r2SCAN with independent particles and G0W0's gap gives rhombohedral Al4ZnMgO8 in R-3m, #166 (gap: G0W0, wavelength: 193, thickness: 500) a spread of the onset of absorption between polarisations of 0.15 eV, an absorption coefficient at 193 nm of 0.00 per μm, a limiting solar efficiency of a film 500 nm thick of 0.0 %, an electronic permittivity by independent particles of 2.73 and a Abbe number of 95.7.

r2SCAN with independent particles and HSE06's gap predicts that monoclinic MoTaKO6 in Cc, #9 (gap: HSE06, wavelength: 589, thickness: 500) has a spread of the onset of absorption between polarisations of 0.04 eV, an absorption coefficient at 589 nm of 0.00 per μm, a limiting solar efficiency of a film 500 nm thick of 0.0 %, an electronic permittivity by independent particles of 3.94 and a Abbe number of 20.6.

r2SCAN with independent particles and HSE06's gap gives Ca2BN2H in Pnma (gap: HSE06, wavelength: 589, thickness: 500) a spread of the onset of absorption between polarisations of 0.05 eV, an absorption coefficient at 589 nm of 0.00 per μm, a limiting solar efficiency of a film 500 nm thick of 0.0 %, an electronic permittivity by independent particles of 3.75 and a Abbe number of 24.8.

r2SCAN with independent particles and G0W0's gap gives ZnB4O7 in Cmcm (gap: G0W0, wavelength: 193, thickness: 500) a spread of the onset of absorption between polarisations of 0.32 eV, an absorption coefficient at 193 nm of 0.00 per μm, a limiting solar efficiency of a film 500 nm thick of 0.0 %, an electronic permittivity by independent particles of 2.82 and a Abbe number of 124.5.

r2SCAN with independent particles and HSE06's gap gives orthorhombic AlP in Pbca, #61 (gap: HSE06, wavelength: 589, thickness: 500) a spread of the onset of absorption between polarisations of 0.20 eV, an absorption coefficient at 589 nm of 0.00 per μm, a limiting solar efficiency of a film 500 nm thick of 1.5 %, an electronic permittivity by independent particles of 7.22 and a Abbe number of 12.6. Experiment gives AlP (zinc-blende, F-43m) an electronic permittivity of 7.5.

r2SCAN with independent particles and HSE06's gap gives tetragonal ThY2SiON4 in I4/mcm, #140 (gap: HSE06, wavelength: 589, thickness: 500) a spread of the onset of absorption between polarisations of 0.48 eV, an absorption coefficient at 589 nm of 0.00 per μm, a limiting solar efficiency of a film 500 nm thick of 1.9 %, an electronic permittivity by independent particles of 6.29 and a Abbe number of 18.6.

r2SCAN with independent particles and HSE06's gap gives RbMgBO3 in P213 (gap: HSE06, wavelength: 589, thickness: 500) a spread of the onset of absorption between polarisations of 0.00 eV, an absorption coefficient at 589 nm of 0.00 per μm, a limiting solar efficiency of a film 500 nm thick of 0.0 %, an electronic permittivity by independent particles of 2.47 and a Abbe number of 72.0.

r2SCAN with independent particles and r2SCANh's gap predicts that triclinic W6NbMnSr24N32 in P1, #1 (gap: own, wavelength: 589, thickness: 500) has a spread of the onset of absorption between polarisations of 0.12 eV, an absorption coefficient at 589 nm of 0.57 per μm, a limiting solar efficiency of a film 500 nm thick of 16.2 % and an electronic permittivity by independent particles of 5.20.